When ReCoO4 [Cmmm] is calculated with r²SCAN+U, the Co-site μ_spin magnitude (incl. SOC) is 2.54 μ_B and the Re-site μ_spin magnitude (incl. SOC) is 0.44 μ_B.
We ran r2SCAN meta-GGA on UCe2Li3Se6 [C2/m] and found that its Ce-site μ_spin magnitude (incl. SOC) is 1.05 μ_B, its U-site μ_spin magnitude (incl. SOC) is 2.47 μ_B and its net spin magnetic moment including spin–orbit interaction is 4.87 μB per formula unit.
We ran r²SCAN+rVV10 on UPa2Rb3Se6 [C2/m] and found that its Pa-site μ_spin magnitude (incl. SOC) is 1.15 μ_B and its net spin magnetic moment including spin–orbit interaction is 3.51 μB per formula unit.
When NpSr2Tl3S6 [C2/m] is calculated with r²SCAN+rVV10, the Np-site μ_spin magnitude (incl. SOC) is 2.20 μ_B.
When U2BaRb2O7 [I4/mmm] is calculated with r²SCAN+U, the U-site μ_spin magnitude (incl. SOC) is 0.80 μ_B.
We ran r2SCAN meta-GGA on NpBaLiN3 [Cmcm] and found that its Np-site μ_spin magnitude (incl. SOC) is 1.09 μ_B.
We ran r2SCAN meta-GGA on CrMo2W [F-43m] and found that its W-site μ_spin magnitude (incl. SOC) is 0.23 μ_B, its Cr-site μ_spin magnitude (incl. SOC) is 0.73 μ_B and its net spin magnetic moment including spin–orbit interaction is 0.27 μB per formula unit.
When PuBaO3 [Pm-3m] is calculated with r²SCAN+U, the Pu-site μ_spin magnitude (incl. SOC) is 3.36 μ_B.
We ran r²SCAN+U on UKCl6 [C2] and found that its U-site μ_spin magnitude (incl. SOC) is 1.02 μ_B and its net spin magnetic moment including spin–orbit interaction is 0.93 μB per formula unit.
We ran r2SCAN meta-GGA on Cr4InAuS8 [F-43m] and found that its Cr-site μ_spin magnitude (incl. SOC) is 2.78 μ_B and its net spin magnetic moment including spin–orbit interaction is 12.00 μB per formula unit.
When Ir3NiFe2 [Cmmm] is calculated with r2SCAN meta-GGA, the Ni-site μ_spin magnitude (incl. SOC) is 0.85 μ_B.
When Ir2RuSr6O12 [C2/m] is calculated with r2SCAN meta-GGA, the Ru-site μ_spin magnitude (incl. SOC) is 1.11 μ_B and the net spin magnetic moment including spin–orbit interaction is 2.91 μB per formula unit.
When RbPuF4 [Pnma] is calculated with r2SCAN meta-GGA, the Pu-site μ_spin magnitude (incl. SOC) is 4.22 μ_B.
When PaRb2Si3O9 [P63/m] is calculated with r2SCAN meta-GGA, the Pa-site μ_spin magnitude (incl. SOC) is 0.75 μ_B.
When PuLiBr5 [C2/c] is calculated with r²SCAN+U, the Pu-site μ_spin magnitude (incl. SOC) is 3.84 μ_B and the net spin magnetic moment including spin–orbit interaction is 3.87 μB per formula unit.
We ran r2SCAN meta-GGA on AuGdLa2O6 [P-1] and found that its Gd-site μ_spin magnitude (incl. SOC) is 6.84 μ_B.
When CsTlPuO4 [Imma] is calculated with r2SCAN meta-GGA, the Pu-site μ_spin magnitude (incl. SOC) is 1.77 μ_B.
We ran r2SCAN meta-GGA on PuBiCeO2 [I4mm] and found that its Ce-site μ_spin magnitude (incl. SOC) is 0.76 μ_B, its Pu-site μ_spin magnitude (incl. SOC) is 4.09 μ_B and its net spin magnetic moment including spin–orbit interaction is 5.47 μB per formula unit.
When VAu2Br6 [C2/c] is calculated with r²SCAN+U+rVV10, the V-site μ_spin magnitude (incl. SOC) is 1.38 μ_B and the net spin magnetic moment including spin–orbit interaction is 1.16 μB per formula unit.
We ran r²SCAN+U on MnZrSnO6 [P42nm] and found that its Mn-site μ_spin magnitude (incl. SOC) is 2.65 μ_B.
When Am3Cr4AcO12 [Pm] is calculated with r²SCAN+U, the Cr-site μ_spin magnitude (incl. SOC) is 2.35 μ_B, the Am-site μ_spin magnitude (incl. SOC) is 5.30 μ_B and the net spin magnetic moment including spin–orbit interaction is 17.50 μB per formula unit.
We ran r2SCAN meta-GGA on RhZrHfSc [P4mm] and found that its Sc-site μ_spin magnitude (incl. SOC) is 0.21 μ_B, its Zr-site μ_spin magnitude (incl. SOC) is 0.21 μ_B and its net spin magnetic moment including spin–orbit interaction is 0.71 μB per formula unit.
When HgUCl4 [C2/c] is calculated with r²SCAN+rVV10, the U-site μ_spin magnitude (incl. SOC) is 1.75 μ_B and the net spin magnetic moment including spin–orbit interaction is 1.89 μB per formula unit.
We ran r²SCAN+rVV10 on TaFeTe2 [Cm] and found that its Fe-site μ_spin magnitude (incl. SOC) is 1.53 μ_B.